Simulation summary

Q: What does transition-state theory on rev-vdW-DF2//r²SCAN+rVV10 give for the reaction Mo(cht)(CO)3 → C10H7MoO3* + H* (by C-H scission; Mo(cht)(CO)3 = tricarbonyl(cycloheptatriene)molybdenum) at a full inhibitor layer of acetic acid (bound by AcOH → C2H3O2* + ½ H2; 7.4 per nm²) on clean W(110) (A = 1.48 nm², P = 10 Pa) (remark: not checked against measurements; from a constrained structure, not a true saddle; the inhibitors move aside, over an unknown barrier; with estimated vibrations)?
A: The log10 of the forward rate constant from the adsorbed state (s⁻¹) at 250 °C is -59.6.